1. silicon, chromium–zinc complex (Cr_i–Zn_Si), net magnetization 4 μB (q = 0), 5 μB (q = -1): HISS total mass-weighted distortion ΔQ (0/-1) 1.40 amu^½ Å, largest single-atom relaxation between charge states 0 and -1 0.09 angstrom
2. sapphire (alumina), nickel interstitial (Ni_i), net magnetization 1 μB (q = -1), 0 μB (q = -2): DD-r2SCAN (remark: one charge is never the lowest (negative U)) total mass-weighted distortion ΔQ (-1/-2) 3.88 amu^½ Å, largest single-atom relaxation between charge states -1 and -2 0.64 angstrom